Computed values

We ran r2SCAN+rVV10 on PuCl3 [R-3] and found that its dNN(Pu–Cl) is 2.72 angstrom.

We ran r2SCAN on CuAl5Se8 [F-43m] and found that its dNN(Cu–Se) is 2.40 angstrom and its dNN(Al–Se) is 2.44 angstrom.

We ran r2SCAN on Li3HoBi2S6 [C2/m] and found that its dNN(Li–S) is 2.71 angstrom, its dNN(Ho–S) is 2.74 angstrom and its dNN(Bi–S) is 2.80 angstrom.

When K3Ba2TcO6 [C2/m] is calculated with r2SCAN, the dNN(Tc–O) is 1.99 angstrom, the dNN(Ba–O) is 2.60 angstrom and the dNN(K–O) is 2.61 angstrom.

We ran r2SCAN on TmNiAl4 [Cmcm] and found that its dNN(Ni–Al) is 2.30 angstrom, its shortest Al–Al distance is 2.59 angstrom and its dNN(Tm–Al) is 2.97 angstrom.

We ran r2SCAN on RbCd2F6 [P-31m] and found that its dNN(Cd–F) is 2.18 angstrom and its dNN(Rb–F) is 2.84 angstrom.

We ran r2SCAN on YNi2RhGa4 [R-3m] and found that its dNN(Ni–Ga) is 2.45 angstrom, its dNN(Rh–Ga) is 2.55 angstrom and its dNN(Y–Ga) is 2.96 angstrom.

When Ti2Ir [I4/mmm] is calculated with r2SCAN, the dNN(Ti–Ir) is 2.68 angstrom.

When TaRh2Te6 [C2/m] is calculated with r2SCAN+rVV10, the dNN(Rh–Te) is 2.64 angstrom and the dNN(Ta–Te) is 2.72 angstrom.

When LiAc2NpS6 [P21/c] is calculated with r2SCAN, the dNN(Li–S) is 2.52 angstrom, the dNN(Np–S) is 2.57 angstrom and the dNN(Ac–S) is 3.00 angstrom.

We ran r2SCAN on MoMnGaN [P-3m1] and found that its dNN(Mn–N) is 2.01 angstrom, its dNN(Mo–N) is 2.16 angstrom and its dNN(Mn–Ga) is 2.69 angstrom.

We ran r2SCAN on Mg2ZrZn9 [R-3m] and found that its shortest Zn–Zn distance is 2.53 angstrom, its dNN(Mg–Zn) is 2.92 angstrom and its dNN(Zr–Zn) is 2.97 angstrom.